Hg2SSe [I-42d] by PBEsol → mean atomic volume 27.0 A^3/atom